ordered TiGe0.125Si0.875 (space group #2), Be interstitial (Be(i)) by DFT (r2SCAN) → single-atom beryllium binding energy in the host -1.90 eV, relaxation volume of one Be interstitial 8.0 Å3, change in total magnetic moment of the cell on adding one Be atom 0.00 Bohr magnetons
ordered TiGe1.5Si0.5 (space group #20), Be interstitial (Be(i)) by DFT (r2SCAN) → single-atom beryllium binding energy in the host -1.20 eV, relaxation volume of one Be interstitial 10.8 Å3, change in total magnetic moment of the cell on adding one Be atom 0.00 Bohr magnetons